Compound	Space group	Case	Functional	Vacuum work function [eV]
InBi (indium monobismuthide)	P4/nmm, no. 129	(100) slab, film thickness 12.2 Å	DFT-PBEsol	4.15
MnCoPtNi	Pmm2	(110) surface, 8.5 Å film	DFT-PBE	4.75
InAg3	-	thin (10-10)-oriented layer, approximately 8 Å thick, with Au on the outermost In sites	DFT-PBEsol	4.68
TiNiSi2	Pmmn	(100) surface, 5.8 Å film	DFT-PBEsol	4.60
AlB2 (aluminium diboride)	-	thin (11-20)-oriented layer, approximately 8 Å thick, with Mn on the outermost Al sites	DFT (LDA)	5.77
TiAl2	Cmmm	(010) surface, 12.0 Å film	DFT (LDA)	4.48
MoNbS4	Cm, no. 8	two-dimensional crystal, 1 monolayer	DFT (LDA)	6.23
(10-10) VZrC2 surface	R-3m, no. 166	film thickness 3.6 Å	DFT-PBEsol	3.33